DFT (PBEsol) gives a two-dimensional crystal of hafnium tantalum niobium sulfide (HfTaNb$_2$S$_8$) a work function Φ of 5.55 eV.
SevenNet-0 (machine-learned potential) gives Si$_2$AsNO (No. 4) a volume of 15.7 Å³/atom.
DFT (r2SCAN) predicts that the (100) surface of BaAuNiSn2 (P4/nmm) (9.4 Å film) has a theoretical electronic band gap of 0.00 eV.
hybrid DFT (HSE06) gives the (101) Al1 Ga1 Se4 Sr1 surface (P4/nbm) (t_film = 9.6 Å) a surface energy of 0.56 J/m^2.
HISS gives the (11$\bar{2}$0) face of indium tin bromide (InSnBr$_3$) (No. 161) (thickness t = 4.0 Å) an E$_{vac}$ − E$_{VBM}$ of 6.41 eV.
HSE06+D3(BJ) gives neutral $\mathrm{S_{i}}$ in ordered Ta$_{0.5}$Nb$_{0.5}$MoS$_4$ (No. 25) (24-site supercell, all Δμ = 0 relative to the elemental phases) (remark: doubtful: it includes the strain energy of another functional's geometry) a formation enthalpy of 1.22 eV.
DFT-LDA gives the (100) face of Nb-Rh compound NbRh$_5$ (No. 65) (thickness t = 7.7 Å) (remark: doubtful: it includes the strain energy of another functional's geometry) a surface energy of 3.25 J/m^2.
DFT (r2SCAN) gives a (100) slab of Fe-Rh compound Fe$_5$Rh (approximately 13 Å thick) a work function Φ of 3.69 eV.
DFT (r2SCAN) predicts that ordered InP$_{0.375}$As$_{0.125}$Sb$_{0.5}$ (No. 6) has a unit-cell parameter a of 7.684 Å, a lattice parameter b of 4.427 Å and a c lattice constant of 14.68 Å.
hybrid DFT (HSE06) predicts that the (0001) face of Ir-Co-Al compound Ir$_2$CoAl$_4$ (No. 166) (thickness t = 19.9 Å) has an electronic DOS in a window of about ±0.2 eV centered on the Fermi energy of 0.421 states/eV per atom.
DFT (r2SCAN) predicts that $\mathrm{Hf_{Zr}}$ (5-fold site) in zirconium nitride (Zr$_4$N$_3$) (No. 2) (on 1 of 16 sublattice sites) has a unit-cell parameter a of 3.256 Å, a lattice parameter b of 5.611 Å, a c lattice constant of 5.627 Å, an average distance from the dopant site to its 5 nearest neighbors of 2.249 Å and a volume change per atom of -0.301 %.
DFT-LDA gives the (010) face of gold gallium telluride (AuGaTe$_3$) (No. 2) (thickness t = 12.8 Å) (remark: doubtful) a work function Φ of 4.82 eV.